With optB86b-vdW, we obtain for a nanosheet of indium monotelluride (bilayer, parallel stacking, Te above a hollow site) (remark: doubtful) an ionization potential (IP) of 5.15 eV. With rev-vdW-DF2, we obtain for a nanosheet of MoSeTe (180°-twisted bilayer, Te-on-Mo stacking) a length of lattice vector a of 3.419 Å, an average nearest-neighbour interatomic distance of 2.606 Å, a vertical distance between the top and bottom atoms of 10.29 Å and a spacing d between monolayer centers in the bilayer of 6.807 Å. Calculations on Bi2Ca in Cmcm with PBE yield a density of states N(E) averaged over approximately EF ± 0.4 eV of 0.383 states/eV per atom. Calculations on a nanosheet of WSeTe with PET-MAD-S 1.6+D3(BJ) (machine-learned potential) yield an enthalpy of formation of -0.23 eV/atom. Calculations on MgCu2-type Al2Ca with PBEsol yield a density of states N(E) averaged over approximately EF ± 0.4 eV of 0.485 states/eV per atom. With PET-OMat-S (machine-learned potential), we obtain for PbAg in P4/mmm (superlattice with a 1 + 1 repeat) (remark: doubtful) an enthalpy of formation of 0.09 eV/atom. With HSE06+D3(BJ), we obtain for a nanosheet of bismuth(III) sulfide (parallel bilayer, S-on-Bi stacking) an ionization potential (IP) of 6.54 eV. With r²SCAN+rVV10, we obtain for a nanosheet of SbBiSeTe2 (double layer, interlayer rotation 180°, Te–Te eclipsed across the interface) (remark: doubtful) an ionization potential (IP) of 5.16 eV.